DFT results

With r²SCAN+rVV10, we obtain for bis(2,4-dimethylpentadienyl)ruthenium adsorbed on a full inhibitor layer of acetic acid (bound by AcOH + OH* → C2H3O2* + H2O; 3.4 per nm²), less one molecule per cell, on amorphous SiO2 surface with an OH density of 4.1 nm⁻² (cell footprint 1.45 nm²) (remark: one patch of a glass that a learned potential made; the slab has a lower form) a minimum interatomic distance between H of the adsorbed molecule and O of the substrate surface of 2.33 Å, a z(Ru, precursor) − z(top heavy atom, undisturbed layer) of 1.1 Å and a Bader net charge of the adsorbate of 0.02 e.